| crystal | space group | case | method | remark | result |
|---|---|---|---|---|---|
| cubic LiLuPdGe | F-43m | - | HSEsol | - | calculated minimum direct energy gap 1.134 eV; hole conductivity effective mass (directional harmonic mean) 0.188 m_e |
| triclinic C14H12N2S4 | P-1 | - | RS-DDH | - | calculated minimum direct energy gap 2.079 eV |
| orthorhombic CH2ClI | Pna21 | -1% biaxial strain in the (001) plane | LDA | - | calculated minimum direct energy gap 3.440 eV |
| Ta2Co2AlSb | I-42d | - | r²SCAN+rVV10 | - | calculated minimum direct energy gap 1.097 eV |
| tetragonal Rb2CdGeSe4 | I-4 | +4.5% shear strain between [100] and [001] | r²SCAN0 | - | calculated minimum direct energy gap 3.369 eV |
| rhombohedral TaCoSi | R-3m | - | HISS+SOC | - | calculated minimum direct energy gap 0.948 eV; hole conductivity effective mass (directional harmonic mean) 0.618 m_e |
| monoclinic C7H5P | Pc | - | HSE06+D3 | - | calculated minimum direct energy gap 4.145 eV |
| monoclinic Ca2LaInS4 | P2/m | - | r2SCAN | doubtful: the gap is so narrow that the bands may be crossed or inverted | calculated minimum direct energy gap 0.728 eV |